Calculated properties

MnFe4PdNi4 (space group #99), Co replacing Ni (CoNi) (site 3 of 4), Co doping level: 12.5% by DFT-PBEsol → a 2.557 Å, lattice constant c 17.51 Å, mean dopant-site bond length (CN = 12) 2.492 Å, change in cell volume per atom 0.186 %
stannite Cu2CdSiTe4 (space group I-42m), Zn substituting for Cu, 1 in 8 by DFT-HSE06 (remark: doubtful: it includes the strain energy of another functional's geometry) → substitution energy 0.7 eV
Rh2PdZn3 (space group #123) by DFT-HSE06 (remark: doubtful: it includes the strain energy of another functional's geometry) → formation energy -0.6 eV per atom
BeZnS2 (space group #122), Ga replacing Zn (GaZn), sublattice concentration 1/8 by DFT-HSE06 → calculated widest DOS gap near the Fermi level E_F 2.677 eV, calculated highest occupied to lowest unoccupied eigenvalue gap 0.000 eV
TiPt5 (space group #10) by EAM (force field) → average volume per atom 15 Å3/atom
MoIr8, slab model of the (100) surface, roughly 8 Å in thickness, a {110} face of the cubic parent, outermost iridium substituted with cobalt by DFT-HSE06 (remark: doubtful) → work function Φ 4.4 eV
MgLa2ZrO6 (space group P21/c), Sr substituting for La, 1 in 8 by r²SCAN+D3(BJ)-ATM → calculated widest DOS gap near the Fermi level E_F 4.864 eV, calculated highest occupied to lowest unoccupied eigenvalue gap 0.000 eV
strontium lutetium oxide (space group #63), neutral Lu-on-Sr antisite (LuSr), relative to the pure elements, supercell of 28 atoms by DFT-PBEsol → energy of formation 0.5 eV
AsS (space group C2/m), neutral F interstitial, 36-atom cell, As-rich by HSE06+D3(BJ) (remark: doubtful: it includes the strain energy of another functional's geometry) → energy of formation -2.1 eV
Ni8PdAuSn2 (space group #2) by BEEF-vdW (remark: doubtful: it includes the strain energy of another functional's geometry) → formation energy -0.1 eV per atom
Pb4Cd2Se5Te (space group #164), neutral Pb-on-Se antisite (PbSe) (site 1 of 3), relative to the pure elements, supercell of 36 atoms by DFT-HSE06 (remark: doubtful: it includes the strain energy of another functional's geometry) → energy of formation 2.8 eV
RhPt3Sb8 (space group #148), neutral missing Sb atom (VSb) (next to 3 Pt and 1 Sb), relative to the pure elements, supercell of 24 atoms by DFT-r2SCAN → energy of formation 2.7 eV
ScIn3AlN5 (100) surface (space group #44), 3.4 Å thick film by DFT (LDA) → valence band maximum below the vacuum level 4.8 eV
Zn8STe7 (space group #160), neutral missing Te atom (VTe) (site 6 of 7), relative to the pure elements, supercell of 48 atoms by DFT-HSE06 (remark: doubtful: the cells may differ in a second way, such as a distortion that only some of them made, so their differences needn't come from the stated change) → energy of formation 3.3 eV
titanium trialuminide, slab model of the (111) surface, about 9 Å thick, with rhodium in place of the outermost aluminum by DFT-PBEsol → average DOS within approximately ±0.2 eV of the Fermi level 0.785 states/eV per atom
Bi2Sb2SeTe5 (space group P2/m) by HSE06+D3 → strong-absorption onset (α = 10 μm⁻¹) 1.331 eV, spectral reflectance at 589 nm 59.01 %, n(589 nm) 5.804, n(193 nm) 0.962, extinction coefficient k at 193 nm 1.383
NiAu4Cu5 (110) surface (space group #123), 8.2 Å thick film by DFT-PBEsol → E_surf 1.6 J/m^2
Co3Al (space group Fm-3m), (110) surface, 7.9 Å film by DFT (LDA) → average DOS within approximately ±0.2 eV of the Fermi level 1.375 states/eV per atom, spin polarization around the Fermi energy -60.90 %, largest on-site spin moment 1.621 μB
Ga6AlInAs6Sb2 (space group Pm) by vdW-DF3-opt2 (remark: doubtful: it includes the strain energy of another functional's geometry) → formation energy -0.2 eV per atom
TiAuAl (space group I4mm), (110) surface, 4.1 Å film by MGGAC → work function Φ 4.5 eV
CaAgCuSi2 (space group #119) by AM05 → average volume per atom 17 Å3/atom
CaMgCu2P2 (space group #164) by DFT (LDA) → average DOS within approximately ±0.2 eV of the Fermi level 0.097 states/eV per atom
Au4In10Bi (space group #2), neutral missing Au atom (VAu) (site 1 of 2), relative to the pure elements, supercell of 30 atoms by r²SCAN+SOC (remark: doubtful: it includes the strain energy of another functional's geometry) → energy of formation 1.3 eV
Sr2Ta2O7 (space group Cmcm), Y substituting for Sr (12-fold site), 1 in 8 by optB88-vdW (remark: doubtful: it includes the strain energy of another functional's geometry) → substitution energy 0.7 eV